DFT results

| compound | space group | theory | remark | result |
|---|---|---|---|---|
| WMoAs4Te4 | No. 51 | r2SCAN | - | mh* along the heaviest direction 2.13 m_0; VB1–VB2 splitting at the VBM 0.13 eV; minimum splitting between the top two valence bands near the VBM 0.00 eV; energy separation between the VBM and the opposite-spin valence band edge 0.00 eV |
| Mg7Cd8SnSi16P32 | P2 | r2SCAN | - | mh* along the heaviest direction 12.15 m_0; VB1–VB2 splitting at the VBM 1.45 eV; minimum splitting between the top two valence bands near the VBM 1.32 eV; energy separation between the VBM and the opposite-spin valence band edge 0.00 eV |
| LiZnBeAlS4 | No. 7 | r2SCAN | - | mh* along the heaviest direction 1.99 m_0; VB1–VB2 splitting at the VBM 0.03 eV |
| Y2GeO5 | No. 15 | r2SCAN | or more | mh* along the heaviest direction 50 m_0 |
| Na4MoO4Te | No. 111 | r²SCAN+rVV10 | or more | mh* along the heaviest direction 50 m_0 |
| Ca2ZnO3 | No. 36 | r2SCAN | or more | mh* along the heaviest direction 50 m_0 |
| RbKNa2Bi2Si2O7(CO3)2 | No. 1 | r²SCAN+rVV10 | or more | mh* along the heaviest direction 50 m_0 |
| Sr4Sm4Ga3AlO16 | No. 99 | r2SCAN | or more | mh* along the heaviest direction 50 m_0 |
| CdZnSeS | No. 17 | r2SCAN | - | mh* along the heaviest direction 0.82 m_0; VB1–VB2 splitting at the VBM 0.06 eV; minimum splitting between the top two valence bands near the VBM 0.00 eV; energy separation between the VBM and the opposite-spin valence band edge 0.00 eV |
| AgCuMgSiTe4 | No. 7 | r²SCAN+rVV10 | - | mh* along the heaviest direction 1.37 m_0; VB1–VB2 splitting at the VBM 0.05 eV; minimum splitting between the top two valence bands near the VBM 0.01 eV; energy separation between the VBM and the opposite-spin valence band edge 0.00 eV |
| K3Mn2H2Cl5 | Immm | r²SCAN+rVV10 | or more | mh* along the heaviest direction 50 m_0 |
| Ga2S3 | Cmc21 | r²SCAN+rVV10 | or more | mh* along the heaviest direction 50 m_0 |
| NdAlO3 | No. 74 | r2SCAN | - | mh* along the heaviest direction 2.15 m_0; VB1–VB2 splitting at the VBM 0.86 eV; minimum splitting between the top two valence bands near the VBM 0.01 eV; energy separation between the VBM and the opposite-spin valence band edge 0.00 eV |
| NaCl-type NaH | - | r²SCAN+rVV10 | - | mh* along the heaviest direction 1.56 m_0; energy separation between the VBM and the opposite-spin valence band edge 0.00 eV |
| Mg45Cd3N32 | No. 146 | r2SCAN | - | mh* along the heaviest direction 12.21 m_0; VB1–VB2 splitting at the VBM 0.10 eV; minimum splitting between the top two valence bands near the VBM 0.00 eV; energy separation between the VBM and the opposite-spin valence band edge 0.00 eV |
| BaPbS2 | No. 14 | r²SCAN+rVV10 | - | mh* along the heaviest direction 0.57 m_0; VB1–VB2 splitting at the VBM 0.10 eV; minimum splitting between the top two valence bands near the VBM 0.00 eV; energy separation between the VBM and the opposite-spin valence band edge 0.00 eV |